Computed values

crystal; space group; method; Hill-averaged Poisson ratio; longitudinal acoustic velocity (polycrystalline average) [km/s]; isotropic aggregate VS [km/s]; Debye temperature (elastic) [K]
Rb3CrH6; Fm-3m; DFT-LDA; 0.248; 3.975; 2.301; 303.4